Computed values

Calculations on a surface Zn atom (bonded to 4 O; 2.6 Å below the adsorbate-free surface's top heavy atom) beside intact adsorbed pyridine on amorphous InGaZnO4 with 6.9 OH groups/nm² (adsorption density 0.86 nm⁻²) with r²SCAN ΔSCF on r²SCAN+rVV10 geometries (remark: its lab check passed, but had no case like this; one small patch, and a learned potential made the glass; the surface is metastable, as it has a lower form; a bond of the surface opens) yield a ΔBE(Zn 2p3/2) vs. the substrate peak of -0.10 eV, a Zn 2p3/2 CLS in the initial-state approximation, relative to the substrate peak of -0.31 eV and a final-state (screening) contribution to the Zn 2p3/2 binding energy shift from the substrate line of 0.21 eV.